Calculated properties

* BaEr2S4 (Pnma): r2SCAN shifted to the HSE06 gap a-axis refractive index at 589 nm 2.41, nb(589 nm) 2.47, index of refraction along c at a wavelength of 589 nm 2.45
* GdInI6 (C2): r2SCAN+rVV10 avg. Bader charge (Gd) 1.88 e, avg. Bader charge (In) 1.23 e, avg. Bader charge (I) -0.52 e
* La2Pd3Sn5 (Ibam): DFT (r2SCAN) density of electronic states at εF 0.33 per eV per atom
* BaLa2Ru (R3m): DFT (r2SCAN) 400–700 nm absorption cross section per volume of a sphere in water in the small-particle limit 17 μm²/μm³, 700–1350 nm absorption cross section per volume of a sphere in water in the small-particle limit 6.0 μm²/μm³
* C3H6S4 (P21/c): r2SCAN+rVV10 electron DOS effective mass 5.7 m0, effective conduction band density of states (300 K) 3.4e+20 per cm³, splitting between the lowest and second-lowest conduction bands 0.00 eV, hole effective mass 3.9 m0, hole density-of-states effective mass 5.3 m0, effective valence band density of states (300 K) 3.1e+20 per cm³
* NaRuO2 (C2/m), Ru-99 Mossbauer data: DFT (r2SCAN) isomer shift (IS) at the Ru site relative to Ru metal -0.61 mm/s, Ru quadrupole coupling constant 0.68 mm/s, Vzz at the Ru nucleus 8.73 ×10²¹ V/m², asymmetry parameter of the electric field gradient at Ru 0.56
* Cu5In (P-62m): DFT (r2SCAN) interband contribution to ε2 at 3 eV 6.3, interband contribution to ε2 at 5 eV 6.7
* AgNiF3 (Pnma): r2SCAN+U second-order elastic constant C44 29.5 GPa, second-order elastic constant C55 19.0 GPa, second-order elastic constant C66 29.7 GPa
* BiPuO4 (I41/amd): DFT (r2SCAN) minimum Pu–O interatomic distance 2.29 Å, minimum Bi–O interatomic distance 2.40 Å
* MgGa (Pmma): DFT (r2SCAN) Ga quadrupolar coupling constant CQ (absolute value) 7.61 MHz, highest NQR transition frequency for Ga 3.84 MHz
* ordered Ba0.75Ca0.25Mg (P4/mmm): DFT (r2SCAN) cell volume per atom 39 Å³ per atom
* ScRh4ZnIn2 (P4/mmm): DFT (r2SCAN) cell volume per atom 16 Å³ per atom